Simulation summary

Formula  Space group  Method  Intrinsic coercive field [MV/cm]
wurtzite-stannite Cu2CdSiS4  -  a switching path (energies and Berry phases in r2SCAN)  53.2
CdBeSe2  Pna21  a switching path (energies and Berry phases in r2SCAN)  37.3